Within r²SCAN, Sc2Au17 (space group R-3m, No. 166) is found to have a scandium 3d density of states at the Fermi energy per eV per scandium atom of 1.25 and a gold 5d density of states at the Fermi energy per eV per gold atom of 0.094.

La3TiBi5 (space group P63/mcm, No. 193) was studied in r²SCAN+rVV10, where its lanthanum 5d density of states at the Fermi energy per eV per lanthanum atom equals 0.22, its lanthanum 4f density of states at the Fermi energy per eV per lanthanum atom equals 0.076, its titanium 3d density of states at the Fermi energy per eV per titanium atom equals 0.60, its bismuth 6s density of states at the Fermi energy per eV per bismuth atom equals 0.009 and its bismuth 6p density of states at the Fermi energy per eV per bismuth atom equals 0.27.

LaRuSn3 (space group Pm-3n, No. 223) was studied in r²SCAN, where its lanthanum 5d density of states at the Fermi energy per eV per lanthanum atom equals 0.57, its lanthanum 4f density of states at the Fermi energy per eV per lanthanum atom equals 0.12, its ruthenium 4d density of states at the Fermi energy per eV per ruthenium atom equals 0.89, its tin 5s density of states at the Fermi energy per eV per tin atom equals 0.049 and its tin 5p density of states at the Fermi energy per eV per tin atom equals 0.29.

Within r²SCAN+rVV10, Sn3As2Te6 (space group P-3, No. 147) is found to have a tin 5s density of states at the Fermi energy per eV per tin atom of 0.009, a tin 5p density of states at the Fermi energy per eV per tin atom of 0.070, an arsenic 4s density of states at the Fermi energy per eV per arsenic atom of 0.015, an arsenic 4p density of states at the Fermi energy per eV per arsenic atom of 0.093, a tellurium 5s density of states at the Fermi energy per eV per tellurium atom of 0.008 and a tellurium 5p density of states at the Fermi energy per eV per tellurium atom of 0.042.

Pd8SiTe2 (space group C2/m, No. 12) was studied in r²SCAN, where its palladium 4d density of states at the Fermi energy per eV per palladium atom equals 0.25, its silicon 3p density of states at the Fermi energy per eV per silicon atom equals 0.26, its tellurium 5s density of states at the Fermi energy per eV per tellurium atom equals 0.049 and its tellurium 5p density of states at the Fermi energy per eV per tellurium atom equals 0.46.

Within r²SCAN, CrAu6Zn (space group P4/mmm) is found to have a chromium 3d density of states at the Fermi energy per eV per chromium atom of 0.40, a gold 5d density of states at the Fermi energy per eV per gold atom of 0.10 and a zinc 3d density of states at the Fermi energy per eV per zinc atom of 0.003.

Within r²SCAN, NiCuAuZn (space group Pmmm, No. 47) is found to have a nickel 3d density of states at the Fermi energy per eV per nickel atom of 0.36, a copper 3d density of states at the Fermi energy per eV per copper atom of 0.078, a gold 5d density of states at the Fermi energy per eV per gold atom of 0.046 and a zinc 3d density of states at the Fermi energy per eV per zinc atom of 0.006.

Within r²SCAN+rVV10, ScTeS (space group Cmcm, No. 63) is found to have a scandium 3d density of states at the Fermi energy per eV per scandium atom of 0.43, a tellurium 5s density of states at the Fermi energy per eV per tellurium atom of 0.029, a tellurium 5p density of states at the Fermi energy per eV per tellurium atom of 0.25 and a sulfur 3p density of states at the Fermi energy per eV per sulfur atom of 0.035.